DFT results

compound, symmetry, case, theory, remark, result
beta-Ti3Au, Pm-3n, -, r²SCAN, -, density of states within about 0.2 eV of the Fermi energy 0.895 states/eV per atom
Sr4CdHgAs4, "Cm, monoclinic", -0.5% biaxial strain in the (001) plane, r²SCAN, -, lowest zone-centre optic mode frequency (negative when imaginary) 46.84 cm⁻¹
ScNi2Pb, "Fm-3m, cubic", -, HSE, without LO-TO splitting, ω_max(Γ) 222 cm⁻¹
Co2FeAl, "Fm-3m, cubic", -2.4% uniaxial strain along [001], HSE, -, calculated energy gap 0.0 eV
Ti4S5Te3, "P3m1, trigonal", -, r2SCAN+rVV10, without LO-TO splitting, ω_max(Γ) 370 cm⁻¹
Al2TeSe, R3m, on the lattice of Ga2TeSe, HSEsol, -, calculated Eg (direct) 1.750 eV
TiIrBi, F-43m, -, AM05, -, reciprocal of the direction-averaged inverse hole effective mass 0.340 m0
Rh2In3, "P-3m1, trigonal", at 8 GPa, GGA-PBEsol, -, density of states within about 0.2 eV of the Fermi energy 0.606 states/eV per atom
RbSnH, "Ama2, orthorhombic", on the lattice of KSnH, GGA-PBEsol, -, mean nearest-neighbor separation 2.093 Å; ⟨d⟩ from the Rb site to its 2 NNs 2.673 Å
ScCuTe2, "P-421m, tetragonal", -, r2SCAN+D3(BJ), doubtful, static dielectric constant κ 23
LiScPtSn, "F-43m, cubic", -, AM05, -, enthalpy of formation -0.9 eV per atom
CaTiF6, "Fm-3m, cubic", "+2% uniaxial strain along [110], other dimensions held", GGA-PBEsol, -, ΔE vs. the undeformed cell 1.998 meV/atom; σ_uniaxial (tensile > 0) 1.801 GPa
ScSbSe3, "P21/m, monoclinic", "+2% uniaxial strain along [100], other dimensions held", LDA, -, calculated Eg (direct) 0.704 eV
VCo2Zn, Fm-3m, -, GGA-PBEsol, -, volume 11 Å^3/atom
GaAl3PSb3, "Pm, monoclinic", -, PET-OMAD-S (machine-learned potential), without LO-TO splitting, ω_max(Γ) 385 cm⁻¹
Hf4AgCu, "P4/mmm, tetragonal", -, GGA-PBEsol, -, lowest zone-centre optic mode frequency (negative when imaginary) 56.67 cm⁻¹